DFT results

Crystal & Space group & System & Functional & Remark & Result \\
\hline
WSi$_{2}$ & #139 & Na dissolved, rich limits from the elemental reference phases or the onset of spontaneous vacancy formation, neglecting secondary compound phases & RPBE on r²SCAN geometries & the same calculation in r2SCAN missed its lab check; may not be converged with the cell's size; this route is in doubt & equilibrium activation energy of diffusion by Si vacancies, from its most stable site (W-rich) 2.27 eV; equilibrium activation energy of diffusion by Si vacancies, from its most stable site (Si-rich) 2.87 eV \\
NiSi & #62 & Li dissolved, rich limits from the elemental reference phases or the onset of spontaneous vacancy formation, neglecting secondary compound phases & PBEsol on r²SCAN geometries & the same calculation in r2SCAN missed its lab check & equilibrium activation energy of diffusion by Si vacancies, from its most stable site (Ni-rich) 2.16 eV; equilibrium activation energy of diffusion by Si vacancies, from its most stable site (Si-rich) 3.50 eV \\
TaSi$_{2}$ & #180 & Co dissolved, rich limits from the elemental reference phases or the onset of spontaneous vacancy formation, neglecting secondary compound phases & optB86b-vdW on r²SCAN geometries & the same calculation in r2SCAN missed its lab check & equilibrium activation energy of diffusion by Si vacancies, from its most stable site (Ta-rich) 2.24 eV; equilibrium activation energy of diffusion by Si vacancies, from its most stable site (Si-rich) 3.24 eV \\
MoSi$_{2}$ & #139 & Li dissolved, rich limits from the elemental reference phases or the onset of spontaneous vacancy formation, neglecting secondary compound phases & optB86b-vdW on r²SCAN geometries & the same calculation in r2SCAN missed its lab check; may not be converged with the cell's size; this route is in doubt & equilibrium activation energy of diffusion by Si vacancies, from its most stable site (Mo-rich) 2.51 eV; equilibrium activation energy of diffusion by Si vacancies, from its most stable site (Si-rich) 3.20 eV \\